Zr3Ti3Ta2N2 (Fmmm) by DFT-PBEsol -> N(E) within ~0.2 eV of E_F 0.751 states/eV per atom
Ba2Sr2Zn (I4/mmm), +0.75% uniaxial strain along [100] by DFT (LDA) -> N(E) within ~0.2 eV of E_F 1.228 states/eV per atom